Compound  Case  Theory  Remark  Oxygen K-edge XAS onset (0.25 Mb cross-section threshold) [eV]  O K-edge XAS centroid (528–548 eV) [eV]  1st peak energy in O K-XANES (of 3 peaks) [eV]  E_peak (O K-edge XAS, 2nd of 3 peaks) [eV]  Energy of the 3rd of 3 peaks in the O K-edge XAS spectrum [eV]
amorphous-phase InGaZnO4  O atom (neighbours Ga at 1.97 Å (which has 5 O), In at 2.07 Å (5 O), In at 2.08 Å (5 O)), quenched, defect-free, sample ID 2, 1 eV broadening applied, energy calibrant: measured ZnO peak  r2SCAN with a full core hole  such values missed their lab check; a learned potential made the glass  531.34  538.61  532.9  540.5  546.4